DFT results

adsorbate-free Mo (110) facet, surface Mo atom (bonded to 10 Mo, and to Xe of the adsorbate; level with the adsorbate-free surface's top heavy atom) beside reacted XeF2 (split into Xe (on Mo) and 2 × F (on Mo)), 0.89 nm⁻² coverage by RPBE ΔSCF on r2SCAN+rVV10 geometries (remark: its lab check passed, but had no case like this; other products may be lower) -> Mo 3d5/2 core-level binding energy relative to E_F (calibrated against one experimental peak) 227.61 eV, ΔBE(Mo 3d5/2) vs. the substrate peak -0.28 eV